Simulation summary

Cl-terminated Si(100)-(2×1) (one Cl per dimer atom), C atom (in C2H2; bonded to H and C, and to Cl of the surface) of reacted C2H2 (turned into C2H2Cl (with Cl from the slab, on Si)), coverage = 0.85/nm2 / r2SCAN ΔSCF on r2SCAN+rVV10 geometries (remark: other products may be lower; less sure, as electrons probably drifted into a level that the hole pulls down) / core-level C 1s binding energy (from the vacuum level of the adsorbate-free surface, calibrated to one measured line) 290.78 eV
amorphous SiO2 terminated with 2.1 OSiMe3 and 2.1 OH per nm², C atom (in C6H10; bonded to 2 H and 2 C; one of 2 alike) of reacted 3-hexyne (turned into C7H13 (with CH3 from the slab, on Si)), coverage = 0.69/nm2 / PBEsol ΔSCF on r2SCAN+rVV10 geometries (remark: its lab check passed, but had no case like this; one small patch, and a learned potential made the glass; the surface is metastable, as it has a lower form; other products may be lower) / core-level C 1s binding energy (from the vacuum level of the adsorbate-free surface, calibrated to one measured line) 289.58 eV
hydroxylated m-HfO2(-111) termination (per nm²: 2.3 terminal OH, 2.3 μ-OH, 2.3 H2O), C atom (in C4H10AlO; bonded to 3 H and Al) of the adsorbed product of the step O-H* + AlMe2(OiPr) → O-AlMe(OiPr)* + CH4, coverage = 0.76/nm2 / PBEsol ΔSCF on r2SCAN+rVV10 geometries (remark: its lab check passed, but had no case like this; the product may have lower forms) / core-level C 1s binding energy (from the vacuum level of the adsorbate-free surface, calibrated to one measured line) 288.70 eV
hydroxylated α-Al2O3(0001), with 15.3 bridging OH per nm², C atom (in a molecule with no bond to the surface; bonded to 3 H and O; one of 3 alike) of intact adsorbed SiPh(OMe)3, coverage 0.73 per nm² / r2SCAN ΔSCF on r2SCAN+rVV10 geometries (remark: its lab check passed, but had no case like this) / core-level C 1s binding energy (from the vacuum level of the adsorbate-free surface, calibrated to one measured line) 291.53 eV
hydroxylated monoclinic ZrO2(-111) surface (4.5 bridging OH/nm²), C atom (bonded to 3 H and Al; C-Al 1.98 Å) of intact adsorbed AlMe2(OiPr), coverage = 0.75/nm2 / HSE06 ΔSCF on r2SCAN+rVV10 geometries (remark: its lab check passed, but had no case like this; a bond of the surface opens) / core-level C 1s binding energy (from the vacuum level of the adsorbate-free surface, calibrated to one measured line) 287.95 eV
adsorbate-free Co(0001), C atom (bonded to 4 C) of intact adsorbed tBuCOOH, coverage = 1.19/nm2 / r2SCAN ΔSCF on r2SCAN+rVV10 geometries (remark: its lab check passed, but had no case like this; the hole is probably overscreened in this small cell; a charge-transfer final state, so the main line may lie higher) / core-level C 1s binding energy (from the Fermi level, calibrated to one measured line) 286.07 eV
adsorbate-free Ru(0001), C atom (bonded to O and 2 C, and to Ru of the surface; one of 2 alike) of intact adsorbed 2,2,6,6-tetramethyl-3,5-heptanedione (enol), coverage = 0.63/nm2 / r2SCAN ΔSCF on r2SCAN+rVV10 geometries (remark: its lab check passed, but had no case like this) / core-level C 1s binding energy (from the Fermi level, calibrated to one measured line) 284.95 eV
bare rutile TiO2(110), C atom (in CH3; bonded to 3 H, and to Ti of the surface) of the adsorbed product of the step AlMe3 → AlMe2* + Me*, coverage 0.87 per nm² / HSE06 ΔSCF on r2SCAN+rVV10 geometries (remark: its lab check passed, but had no case like this; the product may have lower forms) / core-level C 1s binding energy (from the vacuum level of the adsorbate-free surface, calibrated to one measured line) 288.50 eV
amorphous Si3N4 with 4.3 NH2 and 4.3 NH per nm², C atom (in a molecule with no bond to the surface; bonded to 3 H and Si; one of 3 alike) of intact adsorbed SiMe3(NMe2), coverage 0.86 per nm² / PBEsol ΔSCF on r2SCAN+rVV10 geometries (remark: its lab check passed, but had no case like this; one small patch, and a learned potential made the glass; the surface is metastable, as it has a lower form) / core-level C 1s binding energy (from the vacuum level of the adsorbate-free surface, calibrated to one measured line) 288.92 eV
adsorbate-free Cu(111), C atom (bonded to 2 H, N and C) of intact adsorbed AlH3(NEtMe2), coverage = 1.14/nm2 / PBEsol ΔSCF on r2SCAN+rVV10 geometries (remark: its lab check passed, but had no case like this; at best metastable, as a reacted form is lower; the hole is probably overscreened in this small cell) / core-level C 1s binding energy (from the Fermi level, calibrated to one measured line) 286.19 eV
bare, distorted (100) surface of cubic TaN, C atom (bonded to 3 H and N; one of 6 alike) of intact adsorbed SiH(NMe2)3, coverage = 0.65/nm2 / r2SCAN ΔSCF on r2SCAN+rVV10 geometries (remark: its lab check passed, but had no case like this; the thin slab distorts; the surface is metastable, as it has a lower form; the slab is probably too thin, so it may be 0.4 eV off; the hole is probably overscreened in this small cell; a charge-transfer final state, so the main line may lie higher) / core-level C 1s binding energy (from the Fermi level, calibrated to one measured line) 287.17 eV
bare β-Ga2O3(010), C atom (bonded to 2 C and N) of intact adsorbed aniline, coverage 0.73 per nm² / PBEsol ΔSCF on r2SCAN+rVV10 geometries (remark: its lab check passed, but had no case like this; the surface is metastable, as it has a lower form) / core-level C 1s binding energy (from the vacuum level of the adsorbate-free surface, calibrated to one measured line) 292.15 eV
bare diamond(100), with symmetric dimers (2×1), C atom (in CH3; bonded to 3 H, and to C of the surface) of reacted SiMe3Cl (split into C2H6ClSi (on C) and CH3 (on C)), coverage = 0.99/nm2 / HSE06 ΔSCF on r2SCAN+rVV10 geometries (remark: its lab check passed, but had no case like this; other products may be lower) / core-level C 1s binding energy (from the vacuum level of the adsorbate-free surface, calibrated to one measured line) 289.83 eV / core-level C 1s binding-energy shift (relative to the substrate's own line) -1.17 eV
bare Ge(100), with buckled dimers (p(2×2)), C atom (bonded to 3 H and C; one of 3 alike) of intact adsorbed GaEt3, coverage 0.78 per nm² / HSE06 ΔSCF on r2SCAN+rVV10 geometries (remark: its lab check passed, but had no case like this; at best metastable, as a reacted form is lower) / core-level C 1s binding energy (from the vacuum level of the adsorbate-free surface, calibrated to one measured line) 288.88 eV
hydroxylated bixbyite Y2O3(111), with 3.1 bridging OH per nm², C atom (in C2H3O2; bonded to 3 H and C) of reacted acetic acid (split into C2H3O2 (on Y) and H (on O)), coverage 0.52 per nm² / r2SCAN ΔSCF on r2SCAN+rVV10 geometries (remark: its lab check passed, but had no case like this; other products may be lower) / core-level C 1s binding energy (from the vacuum level of the adsorbate-free surface, calibrated to one measured line) 289.94 eV
Ir(111), with a quarter layer of O in fcc hollows (2×2), C atom (bonded to 2 O and C) of intact adsorbed EtCOOH, coverage 0.98 per nm² / RPBE ΔSCF on r2SCAN+rVV10 geometries (remark: its lab check passed, but had no case like this; at best metastable, as a reacted form is lower) / core-level C 1s binding energy (from the Fermi level, calibrated to one measured line) 287.42 eV
Si0.5Ge0.5(100)-(2×1), with one Cl on each dimer atom, C atom (in C4H10Ga; bonded to 3 H and C; one of 2 alike) of reacted GaEt3 (split into C4H10ClGa (with Cl from the slab, on Cl) and C2H5 (on Ge)), coverage 0.82 per nm² / r2SCAN ΔSCF on r2SCAN+rVV10 geometries (remark: its lab check passed, but had no case like this; one random arrangement of the alloy; other products may be lower) / core-level C 1s binding energy (from the vacuum level of the adsorbate-free surface, calibrated to one measured line) 290.06 eV
hydroxylated wurtzite ZnO(10-10) (OH_t 3.0 nm⁻², OH_br 3.0 nm⁻², H2O 3.0 nm⁻²), C atom (in C2H3O2; bonded to 2 O and C) of reacted acetic acid (split into C2H3O2 (on Zn) and H (on O)), coverage = 0.75/nm2 / HSE06 ΔSCF on r2SCAN+rVV10 geometries (remark: other products may be lower; less sure, as electrons probably drifted into a level that the hole pulls down) / core-level C 1s binding energy (from the vacuum level of the adsorbate-free surface, calibrated to one measured line) 293.58 eV
bare GaN(10-10) surface, C atom (in C5HF6O2; bonded to 3 F and C; C-F 1.34 to 1.35 Å, C-C 1.56 Å) of reacted hexafluoroacetylacetone (enol) (split into C5HF6O2 (on Ga and N) and H (on N)), coverage = 1.01/nm2 / r2SCAN ΔSCF on r2SCAN+rVV10 geometries (remark: its lab check passed, but had no case like this; other products may be lower) / core-level C 1s binding energy (from the vacuum level of the adsorbate-free surface, calibrated to one measured line) 296.51 eV
adsorbate-free Rh(111), C atom (bonded to 3 H and Si; one of 3 alike) of intact adsorbed SiMe3(OH), coverage = 1.01/nm2 / r2SCAN ΔSCF on r2SCAN+rVV10 geometries (remark: its lab check passed, but had no case like this) / core-level C 1s binding energy (from the Fermi level, calibrated to one measured line) 283.93 eV
adsorbate-free Mo(110), C atom (bonded to 3 H and C; one of 4 alike) of intact adsorbed Zr(NEtMe)4, coverage = 0.65/nm2 / r2SCAN ΔSCF on r2SCAN+rVV10 geometries (remark: its lab check passed, but had no case like this; a charge-transfer final state, so the main line may lie higher) / core-level C 1s binding energy (from the Fermi level, calibrated to one measured line) 285.44 eV
bare GaAs(110) surface, C atom (bonded to 2 H, C and Ga; C-C 1.53 Å, C-Ga 2.06 Å) of intact adsorbed GaEt3, coverage = 0.74/nm2 / r2SCAN ΔSCF on r2SCAN+rVV10 geometries (remark: its lab check passed, but had no case like this; at best metastable, as a reacted form is lower) / core-level C 1s binding energy (from the vacuum level of the adsorbate-free surface, calibrated to one measured line) 288.37 eV
O/TiN(111) (1 ML in bulk-continuation N sites, 1/3 of the O present as OH), C atom (in C2H6Al; bonded to 3 H and Al; C-Al 1.99 Å) of the adsorbed product of the step O-H* + AlMe3 → O-AlMe2* + CH4, coverage = 1.08/nm2 / RPBE ΔSCF on r2SCAN+rVV10 geometries (remark: its lab check passed, but had no case like this; an idealized termination; the product may have lower forms; the hole is probably overscreened in this small cell) / core-level C 1s binding energy (from the Fermi level, calibrated to one measured line) 284.11 eV